Computed values

orthorhombic ZrCrB4 (Cmmm), nonmagnetic calculation / PBE / V/N: 9.0 Å³ per atom
monoclinic CuAu2RhO4 (C2/m) / r2SCAN / ρ_calc: 10.42 g cm⁻³ / total density of states (TDOS) at E_F: 0.704 per eV per atom
trigonal LuAl3Se6 (P-31c) / r2SCAN / enthalpy of formation: -1.28 eV per atom
orthorhombic HfNiIr2 (Cmcm) / r2SCAN / shear modulus: 110 GPa / E-modulus: 289 GPa